Calculated properties

- O<sub>4</sub>SnV (I4<sub>1</sub>md): GGA-PBEsol (remark: doubtful: the cell and its end members may not have kept one structure) energy of mixing from SnO2 and VO2 in the P42/mnm structure 76.30 meV/atom